formula  space group  theory  remark  result
orthorhombic Hg$_2$MgS$_3$  Imm2  r2SCAN and r2SCAN+rVV10  signs depend on the cell's orientation  bare electronic contribution to r$_{51}$ 3.27 pm/V; bare electronic contribution to r$_{13}$ 3.05 pm/V; bare electronic contribution to r$_{42}$ -3.43 pm/V; bare electronic contribution to r$_{23}$ -3.39 pm/V; bare electronic contribution to r$_{33}$ -0.23 pm/V
rhombohedral cesium chlorate (CsClO$_3$)  R3m  DFT (r2SCAN)  signs depend on the cell's orientation  bare electronic contribution to r$_{51}$ 0.22 pm/V; bare electronic contribution to r$_{13}$ 0.19 pm/V; bare electronic contribution to r$_{22}$ -0.41 pm/V; bare electronic contribution to r$_{33}$ -0.52 pm/V